Simulation summary

formula, system, method, energy of mixing from HfPtS4 and SnPtS4 as such sheets [meV/atom]
HfPt2S8Sn, freestanding sheet, r²SCAN, 18.89